Calculated properties

Ti3GaC2 MAX phase by MS-B86bl => density of states within about 0.4 eV of the Fermi level 0.284 states/eV per atom
Cu3CdZn2O6 in P3m1 by PBEsol+D3 => density of states within about 0.4 eV of the Fermi level 0.675 states/eV per atom
Y6Zn3AlGa2 in Immm by GGA-PBEsol => density of states within about 0.4 eV of the Fermi level 0.642 states/eV per atom
CoNiCu4 in P2/m by OFR2 => density of states within about 0.4 eV of the Fermi level 0.649 states/eV per atom, spin polarisation near the Fermi level -42.87 %, largest spin moment on one atom 1.735 μB
VPd3 in Pm-3m by HSE => density of states within about 0.4 eV of the Fermi level 0.785 states/eV per atom, spin polarisation near the Fermi level 31.57 %, largest spin moment on one atom 2.229 μB
orthorhombic intermetallic Ta2NbPd6Al3 in Cmmm, no. 65 by r²SCAN => density of states within about 0.4 eV of the Fermi level 0.573 states/eV per atom, highest zone-centre vibration of the computed cell 330.5 cm⁻¹, energy of mixing from NbPd2Al and TaPd2Al in the P4/mmm structure -0.889 meV/atom
orthorhombic barium bromide (Ba2Br5) in Ibam, no. 72, (001) in-plane biaxial strain of -1.5% by r2SCAN+SOC (remark: doubtful) => density of states within about 0.4 eV of the Fermi level 0.236 states/eV per atom
rhombohedral magnesium germanide (MgGe2) in R-3m, no. 166 by mBEEF => density of states within about 0.4 eV of the Fermi level 0.241 states/eV per atom
trigonal ordered GeS0.5Se0.5Te in P3m1, no. 156 by r2SCAN+D3(BJ) => density of states within about 0.4 eV of the Fermi level 0.464 states/eV per atom
hexagonal molybdenum monoarsenide (MoAs) in P-6m2, no. 187 by HSE => density of states within about 0.4 eV of the Fermi level 0.346 states/eV per atom
monoclinic ordered AlNb2Mo0.5W2.5 in Cm, no. 8 by GGA-PBEsol => density of states within about 0.4 eV of the Fermi level 0.737 states/eV per atom, shear modulus (Hill average) 72.99 GPa, Young's modulus (Hill average) 197.8 GPa, highest zone-centre vibration of the computed cell 333.2 cm⁻¹, energy of mixing from AlNb2Mo3 and AlNb2W3 in the Cmmm structure 4.986 meV/atom, Poisson's ratio (Hill average) 0.355
triclinic SrAgI3Br3 in P1, no. 1 by rev-vdW-DF2 => density of states within about 0.4 eV of the Fermi level 0.348 states/eV per atom